DFT results

DFT-PBEsol gives H randomly substituted for N in cubic TiN (titanium nitride) (space group Fm-3m, cubic) (defect-to-lattice-site ratio 2.9:100, corresponding to 6% of the nitrogen positions) a typical nearest-neighbour H–H separation of 4.44 Å, a typical separation of H from its nearest N neighbour of 2.96 Å, a typical separation of H from its nearest Ti neighbour of 2.15 Å, a typical nearest-neighbour N–N separation of 2.96 Å, a typical separation of N from its nearest Ti neighbour of 2.09 Å and a typical nearest-neighbour Ti–Ti separation of 2.92 Å.
DFT-PBEsol gives H atoms randomly occupying interstitial sites in hexagonal Ti (titanium) (space group P6<sub>3</sub>/mmc, hexagonal) (N<sub>defects</sub>/N<sub>sites</sub> = 3.1/100) a typical nearest-neighbour H–H separation of 4.86 Å, a typical separation of H from its nearest Ti neighbour of 2.05 Å and a typical nearest-neighbour Ti–Ti separation of 2.83 Å.
DFT-PBEsol gives randomly placed interstitial H atoms in Al3Sc (space group Pm-3m) (2.9 per 100 lattice sites, begun on the site that a learned potential chose) (remark: the interstitials may not be on their most stable site) a typical nearest-neighbour H–H separation of 5.89 Å, a typical separation of H from its nearest Sc neighbour of 1.91 Å, a typical separation of H from its nearest Al neighbour of 1.84 Å, a typical nearest-neighbour Sc–Sc separation of 4.07 Å, a typical separation of Sc from its nearest Al neighbour of 2.87 Å and a typical nearest-neighbour Al–Al separation of 2.85 Å.
DFT-PBEsol predicts that H randomly substituted for N in trigonal Ta<sub>2</sub>N (ditantalum nitride) (space group P-3m1, trigonal) (defect-to-lattice-site ratio 6.1:100, corresponding to 18% of the nitrogen positions) has a typical nearest-neighbour H–H separation of 2.99 Å, a typical separation of H from its nearest N neighbour of 3.02 Å, a typical separation of H from its nearest Ta neighbour of 2.13 Å, a typical nearest-neighbour N–N separation of 3.04 Å, a typical separation of N from its nearest Ta neighbour of 2.14 Å and a typical nearest-neighbour Ta–Ta separation of 2.95 Å.
DFT-PBEsol gives H randomly substituted for N in cubic ZrN (zirconium nitride) (space group Fm-3m, cubic) (defect-to-lattice-site ratio 2.9:100, corresponding to 6% of the nitrogen positions) a typical nearest-neighbour H–H separation of 4.81 Å, a typical separation of H from its nearest N neighbour of 3.22 Å, a typical separation of H from its nearest Zr neighbour of 2.30 Å, a typical nearest-neighbour N–N separation of 3.20 Å, a typical separation of N from its nearest Zr neighbour of 2.26 Å and a typical nearest-neighbour Zr–Zr separation of 3.18 Å.
DFT-PBEsol predicts that H randomly substituted for C in cubic TaC (tantalum carbide) (space group Fm-3m, cubic) (defect-to-lattice-site ratio 5.8:100, corresponding to 12% of the carbon positions) has a typical nearest-neighbour H–H separation of 3.15 Å, a typical separation of H from its nearest C neighbour of 3.03 Å, a typical separation of H from its nearest Ta neighbour of 2.08 Å, a typical nearest-neighbour C–C separation of 3.11 Å, a typical separation of C from its nearest Ta neighbour of 2.18 Å and a typical nearest-neighbour Ta–Ta separation of 3.08 Å.
DFT-PBEsol gives randomly placed H atoms on C sites in WC (space group P-6m2) (11.8 per 100 lattice sites, or 24% of the C sites) (remark: not fully relaxed) a typical nearest-neighbour H–H separation of 2.50 Å, a typical separation of H from its nearest C neighbour of 2.60 Å, a typical separation of H from its nearest W neighbour of 1.95 Å, a typical nearest-neighbour C–C separation of 2.83 Å, a typical separation of C from its nearest W neighbour of 2.16 Å and a typical nearest-neighbour W–W separation of 2.81 Å.
DFT-PBEsol gives H atoms randomly occupying interstitial sites in cubic CoSi (cobalt monosilicide) (space group P2<sub>1</sub>3, cubic) (N<sub>defects</sub>/N<sub>sites</sub> = 12.0/100) a typical nearest-neighbour H–H separation of 2.88 Å, a typical separation of H from its nearest Co neighbour of 1.65 Å, a typical separation of H from its nearest Si neighbour of 2.07 Å, a typical nearest-neighbour Co–Co separation of 2.71 Å, a typical separation of Co from its nearest Si neighbour of 2.31 Å and a typical nearest-neighbour Si–Si separation of 2.66 Å.
DFT-PBEsol gives H atoms randomly occupying interstitial sites in cubic Mo (molybdenum) (space group Im-3m, cubic) (N<sub>defects</sub>/N<sub>sites</sub> = 12.0/100) a typical nearest-neighbour H–H separation of 2.92 Å, a typical separation of H from its nearest Mo neighbour of 1.83 Å and a typical nearest-neighbour Mo–Mo separation of 2.66 Å.
DFT-PBEsol predicts that H atoms randomly occupying interstitial sites in cubic Cu (copper) (space group Fm-3m, cubic) (N<sub>defects</sub>/N<sub>sites</sub> = 5.8/100) has a typical nearest-neighbour H–H separation of 3.06 Å, a typical separation of H from its nearest Cu neighbour of 1.81 Å and a typical nearest-neighbour Cu–Cu separation of 2.50 Å.
DFT-PBEsol gives H atoms randomly occupying interstitial sites in cubic NiAl (nickel monoaluminide) (space group Pm-3m, cubic) (N<sub>defects</sub>/N<sub>sites</sub> = 11.8/100) a typical nearest-neighbour H–H separation of 3.40 Å, a typical separation of H from its nearest Al neighbour of 2.04 Å, a typical separation of H from its nearest Ni neighbour of 1.59 Å, a typical nearest-neighbour Al–Al separation of 2.84 Å, a typical separation of Al from its nearest Ni neighbour of 2.43 Å and a typical nearest-neighbour Ni–Ni separation of 2.77 Å.